DFT results

Crystal & Case & Theory & Remark & Typical nearest-neighbor distance rNN among N atoms [angstrom] & Typical N-to-nearest-Ti distance [angstrom] & Typical N-to-nearest-Ta distance [angstrom] & Typical nearest-neighbor distance rNN among Ti atoms [angstrom] & Typical Ti-to-nearest-Ta distance [angstrom] & Typical nearest-neighbor distance rNN among Ta atoms [angstrom] \\
\hline
Ta45Ti30N25 with an amorphous structure & liquid-quenched & GGA-PBEsol & a learned potential made the glass & 2.86 & 2.03 & 2.08 & 2.77 & 2.77 & 2.77 \\